Computed values

Task: estimate the GGA-PBE result for Ta₃Nb (Fm-3m).
Answer: calculated density 14.47 g/cm3, mean nearest-neighbour (NN) spacing 2.872 angstrom, lattice parameter a 6.632 angstrom, Nb–neighbour distance averaged over the 8 closest atoms 2.872 angstrom and Ta–neighbour distance averaged over the 8 closest atoms 2.872 angstrom

Task: estimate the GGA-PBEsol result for Sr₃Ca₃Nb₂O₈ (Fmmm).
Answer: calculated density 5.324 g/cm3, mean nearest-neighbour (NN) spacing 2.360 angstrom, lattice parameter a 9.533 angstrom, lattice constant b 9.545 angstrom, lattice constant c 9.555 angstrom and Ca–neighbour distance averaged over the 6 closest atoms 2.365 angstrom

Q: What does GGA-PBE give for BeZn₃S₄ (P-43m)?
A: The calculated density is 3.716 g/cm3, the mean nearest-neighbour (NN) spacing is 2.225 angstrom, the lattice parameter a is 5.301 angstrom, the Be–neighbour distance averaged over the 4 closest atoms is 2.151 angstrom and the Zn–neighbour distance averaged over the 4 closest atoms is 2.348 angstrom.

Task: estimate the GGA-PBE result for LuZrPt₂Au₂ (Cm).
Answer: calculated density 15.34 g/cm3, mean nearest-neighbour (NN) spacing 2.844 angstrom, lattice parameter a 9.544 angstrom, lattice constant b 3.582 angstrom, lattice constant c 7.170 angstrom and conventional unit cell angle β 111.9 °

Q: What does r²SCAN give for geikielite (MgTiO3) (R-3)?
A: The calculated density is 3.903 g/cm3, the mean nearest-neighbour (NN) spacing is 1.906 angstrom, the lattice parameter a is 5.055 angstrom, the lattice constant c is 13.86 angstrom and the Mg–neighbour distance averaged over the 6 closest atoms is 2.096 angstrom.
As measured, it has a density of 3.89 g/cm³ and a = 5.054, c = 13.898 Å (geikielite, ilmenite type, 299 K, X-ray diffraction).

Task: estimate the PBE+D3(BJ) result for WMo₂VSO₇ (Cm).
Answer: calculated density 6.482 g/cm3, mean nearest-neighbour (NN) spacing 2.031 angstrom, lattice parameter a 21.49 angstrom, lattice constant b 2.846 angstrom, lattice constant c 4.907 angstrom and conventional unit cell angle β 103.0 °

Q: What does GGA-PBE give for NaLiPNbS6 (R3)?
A: The calculated density is 2.353 g/cm3, the mean nearest-neighbour (NN) spacing is 2.210 angstrom, the lattice parameter a is 6.423 angstrom, the lattice constant c is 20.51 angstrom, the Li–neighbour distance averaged over the 3 closest atoms is 2.441 angstrom and the Na–neighbour distance averaged over the 3 closest atoms is 2.762 angstrom.

Q: What does GGA-PBEsol give for SnGe3 (P3m1)?
A: The calculated density is 5.440 g/cm3, the mean nearest-neighbour (NN) spacing is 2.514 angstrom, the lattice parameter a is 4.155 angstrom, the lattice constant c is 6.873 angstrom and the Ge–neighbour distance averaged over the 4 closest atoms is 2.541 angstrom.

Task: estimate the GGA-PBEsol result for Sc₃AlInN₅ (Imm2).
Answer: calculated density 5.255 g/cm3, mean nearest-neighbour (NN) spacing 2.164 angstrom, lattice parameter a 3.139 angstrom, lattice constant b 4.475 angstrom, lattice constant c 15.60 angstrom and In–neighbour distance averaged over the 6 closest atoms 2.260 angstrom

Task: estimate the GGA-PBE result for Li₂Ag₂Sn₂Sb₃As (Fmm2).
Answer: calculated density 5.537 g/cm3, mean nearest-neighbour (NN) spacing 2.719 angstrom, lattice parameter a 9.257 angstrom, lattice constant b 9.419 angstrom, lattice constant c 12.48 angstrom and Sb–neighbour distance averaged over the 6 closest atoms 2.884 angstrom

Task: estimate the r2SCAN+D3(BJ) result for ZrTiSn₃Se₁₀ (Cm).
Answer: calculated density 5.583 g/cm3, mean nearest-neighbour (NN) spacing 2.655 angstrom, lattice parameter a 14.10 angstrom, lattice constant b 3.763 angstrom, lattice constant c 14.44 angstrom and conventional unit cell angle β 94.03 °

Q: What does GGA-PBEsol give for W₂MoS₉ (Cmmm)?
A: The calculated density is 3.816 g/cm3, the mean nearest-neighbour (NN) spacing is 2.319 angstrom, the lattice parameter a is 9.039 angstrom, the lattice constant b is 15.65 angstrom, the lattice constant c is 4.627 angstrom and the S–neighbour distance averaged over the 2 closest atoms is 2.324 angstrom.

Q: What does GGA-PBEsol give for ScF₃ (R-3c)?
A: The calculated density is 2.609 g/cm3, the mean nearest-neighbour (NN) spacing is 2.010 angstrom, the lattice parameter a is 5.681 angstrom, the lattice constant c is 13.93 angstrom and the Sc–neighbour distance averaged over the 6 closest atoms is 2.010 angstrom.
When ScF3 (R-3c) is measured, the density is 2.62 g/cm³.

Q: What does r²SCAN give for ScInGa₂Al₂N₆ (Cm)?
A: The calculated density is 4.947 g/cm3, the mean nearest-neighbour (NN) spacing is 1.945 angstrom, the lattice parameter a is 11.93 angstrom, the lattice constant b is 3.271 angstrom, the lattice constant c is 7.771 angstrom and the conventional unit cell angle β is 104.6 °.

Task: estimate the GGA-PBEsol result for Li₂S₃ (Cmc2₁).
Answer: calculated density 2.008 g/cm3, mean nearest-neighbour (NN) spacing 2.262 angstrom, lattice parameter a 6.562 angstrom, lattice constant b 7.874 angstrom, lattice constant c 7.047 angstrom and Li–neighbour distance averaged over the 8 closest atoms 2.830 angstrom

Q: What does GGA-PBE give for Sc₂AlGaO₆ (R3)?
A: The calculated density is 4.446 g/cm3, the mean nearest-neighbour (NN) spacing is 1.955 angstrom, the lattice parameter a is 5.171 angstrom, the lattice constant c is 13.68 angstrom, the Al–neighbour distance averaged over the 6 closest atoms is 1.953 angstrom and the Ga–neighbour distance averaged over the 6 closest atoms is 2.046 angstrom.

Q: What does r²SCAN give for Sn₄S₅TeSe₂ (Cm)?
A: The calculated density is 4.906 g/cm3, the mean nearest-neighbour (NN) spacing is 2.634 angstrom, the lattice parameter a is 13.06 angstrom, the lattice constant b is 7.614 angstrom, the lattice constant c is 7.578 angstrom and the conventional unit cell angle β is 124.2 °.

Q: What does GGA-PBEsol give for Sn3SiC4 (P3m1)?
A: The calculated density is 6.235 g/cm3, the mean nearest-neighbour (NN) spacing is 1.989 angstrom, the lattice parameter a is 3.067 angstrom, the lattice constant c is 14.13 angstrom and the C–neighbour distance averaged over the 4 closest atoms is 1.894 angstrom.

Task: estimate the GGA-PBEsol result for BaSrHfZrO₆ (P4/nmm).
Answer: calculated density 6.895 g/cm3, mean nearest-neighbour (NN) spacing 2.228 angstrom, lattice parameter a 5.860 angstrom, lattice constant c 8.286 angstrom, Hf–neighbour distance averaged over the 6 closest atoms 2.062 angstrom and Zr–neighbour distance averaged over the 6 closest atoms 2.082 angstrom

Q: What does GGA-PBEsol give for In3AlGa2N6 (Cm)?
A: The calculated density is 6.255 g/cm3, the mean nearest-neighbour (NN) spacing is 1.994 angstrom, the lattice parameter a is 12.31 angstrom, the lattice constant b is 3.330 angstrom, the lattice constant c is 7.982 angstrom and the conventional unit cell angle β is 105.1 °.

Task: estimate the GGA-PBEsol result for Hf₂ZrVN₄ (Cmmm).
Answer: calculated density 10.61 g/cm3, mean nearest-neighbour (NN) spacing 2.191 angstrom, lattice parameter a 6.228 angstrom, lattice constant b 8.857 angstrom, lattice constant c 3.150 angstrom and Hf–neighbour distance averaged over the 6 closest atoms 2.215 angstrom

Task: estimate the GGA-PBEsol result for CrFe₄B₂Si (I4/mcm).
Answer: calculated density 7.066 g/cm3, mean nearest-neighbour (NN) spacing 2.093 angstrom, lattice parameter a 5.516 angstrom, lattice constant c 10.04 angstrom and Cr–neighbour distance averaged over the 4 closest atoms 2.196 angstrom

Task: estimate the r²SCAN result for Ti₄CoIr₃Sb₄ (P-43m).
Answer: calculated density 9.731 g/cm3, mean nearest-neighbour (NN) spacing 2.589 angstrom, lattice parameter a 6.075 angstrom, Co–neighbour distance averaged over the 8 closest atoms 2.576 angstrom and Ir–neighbour distance averaged over the 8 closest atoms 2.649 angstrom

Task: estimate the GGA-PBEsol result for ZrTi₃O₈ (I-42m).
Answer: calculated density 4.962 g/cm3, mean nearest-neighbour (NN) spacing 1.895 angstrom, lattice parameter a 4.840 angstrom, lattice constant c 10.37 angstrom, Zr–neighbour distance averaged over the 4 closest atoms 2.071 angstrom and Ti–neighbour distance averaged over the 4 closest atoms 1.890 angstrom